DFT results

DFT-r2SCAN run on zinc-blende GaAs [F-43m], (110) surface, 16.3 Å film finished: electron affinity = 4.06 eV; vs expt.: electron affinity = 4.05 eV (single crystal, (110) face, cleaved surface)
DFT-PBEsol run on Pb4TeSSe2 [I4/mmm], (100) surface, 6.2 Å film finished: electron affinity = 3.28 eV
HSE06@PBE run on monoclinic HfO2, (010) surface plane, 7.7 Å film finished: electron affinity = 1.57 eV; vs expt.: HfO2 (phase not stated): electron affinity = 2.7 eV
HSE03 run on α-cristobalite GeO2 [P41212], (001) surface plane, 7.3 Å film finished: electron affinity = 5.67 eV